{"compound": "Sc2GaAl3", "space_group": "Pmm2", "method": "r²SCAN", "density of states at the Fermi level [per eV per atom]": 0.36}